{"formula": "orthorhombic Co5TaTi6", "sg": "Immm, #71", "xc": "r2SCAN", "mean Bader charge (Ti) [e]": 1.22, "mean Bader charge (Ta) [e]": -0.84, "mean Bader charge (Co) [e]": -1.30}
{"formula": "triclinic Cl8CsHg2Pu", "sg": "P-1, #2", "xc": "r2SCAN+rVV10", "sizes of spin moments (with spin-orbit coupling, Pu) [μB]": 4.49, "net spin moment (with spin-orbit coupling) [μB per formula unit]": 4.85}